First-principles data

r2SCAN on HSE06 geometries predicts that the vacancy–In complex (V_Si–In_Si) in diamond cubic silicon (spin-1 center with charge -1, near-D3d configuration) (remark: such values missed their lab check; not corrected for spin contamination) has a spin-spin contribution to the zero-field splitting D of 222 MHz and a magnitude of the spin-spin contribution to the fine-structure parameter E of 0.00 MHz.
r2SCAN on HSE06 geometries predicts that the vacancy–O complex (V_Si–O_C) in 4H-silicon carbide in P6_3mc, hexagonal (4H polytype, charge state 0, S = 1, at the hexagonal C and quasi-cubic Si sites, approximately Cs symmetry) (remark: such values missed their lab check; not corrected for spin contamination) has a spin-spin contribution to the zero-field splitting D of 1911 MHz and a magnitude of the spin-spin contribution to the fine-structure parameter E of 320 MHz.